Q: What does TASK on r2SCAN geometries give for indium-doped c-ZnS (F-43m) (In on 6.25% of Zn sites, 1.6×10²¹ In atoms per cm³) (periodic dopants in the neutral charge state, lattice vectors of the r2SCAN-relaxed undoped host, spin-orbit effects omitted) (remark: not checked against measurements)?
A: The calculated mean position of the majority-spin In s level in the band gap with respect to the valence band top is 2.80 eV, the calculated lower edge of the majority-spin In s in-gap level relative to the valence band maximum is 2.67 eV, the calculated maximum energy of the majority-spin In s-derived gap states above the VBM is 2.84 eV, the electron filling of the spin-majority In s-derived gap level is 100 % and the on-site In contribution to the majority-channel In s state in the forbidden gap is 37 %.

Q: What does LAK on r2SCAN geometries give for ZnTe:In (F-43m, [In] = 1.1×10²¹ cm⁻³, 6.25% of the Zn sublattice) (periodically repeated neutral impurity, at the pure host's r2SCAN+rVV10 lattice constants, SOC not included) (remark: not checked against measurements; its carriers are neither clearly free nor bound)?
A: The calculated mean position of the majority-spin In s level in the band gap with respect to the valence band top is 1.76 eV, the calculated lower edge of the majority-spin In s in-gap level relative to the valence band maximum is 1.53 eV, the calculated maximum energy of the majority-spin In s-derived gap states above the VBM is 1.84 eV, the electron filling of the spin-majority In s-derived gap level is 100 % and the on-site In contribution to the majority-channel In s state in the forbidden gap is 32 %.